{"compound": "Mo1 Ni1 Ti1", "space_group": "Fmmm, no. 69", "method": "revTPSS", "DOS near E_F (about ±0.2 eV) [states/eV per atom]": 1.059}
{"compound": "Hf1 N2 Ta1", "space_group": "P-3m1, no. 164", "method": "r2SCAN meta-GGA", "formation energy per atom [eV/atom]": -1.28}
{"compound": "F6 Pb1 Ru1", "space_group": "R-3, no. 148", "method": "r2SCAN meta-GGA", "maximum spin magnetic moment on a single atom [μ_B]": 1.317}
{"compound": "La2CrMoO8", "space_group": "C2", "system": "+3% uniaxial strain along [001]", "method": "SevenNet-0 (machine-learned potential)", "lowest Γ-point phonon frequency excluding acoustic modes (imaginary reported as negative) [cm^-1]": 57.87}